Computed values

α-cristobalite SiO2(101) surface with 4.9 single silanol groups per nm², band of the rock of CH3 bonded to C (mixed with the antisymmetric N-C stretch of CH3 bonded to N; the highest in wavenumber of 4 such; one mode per cell) at the reacting site after the step O-H* + Mo(NtBu)2(NMe2)2 → O-Mo(NtBu)2(NMe2)* + HNMe2, 1.6 nm² cell by r2SCAN+rVV10 (remark: not checked against measurements; the product may have lower forms) -> surface-normal component of the infrared intensity per cell 0.9 km/mol
Si(001)-(2×1) slab with the remaining surface sites passivated by hydrogen, band of the rock of SiH3 bonded to Si (2 modes per cell) at the reacting site after the step Si2H6(g) → SiH3* + SiH3* (at neighbouring atoms of two dimers in one row (bare Si and bare Ge)), 2.4 nm² cell by rev-vdW-DF2 (remark: not checked against measurements; the product may have lower forms) -> surface-normal component of the infrared intensity per cell 1.9 km/mol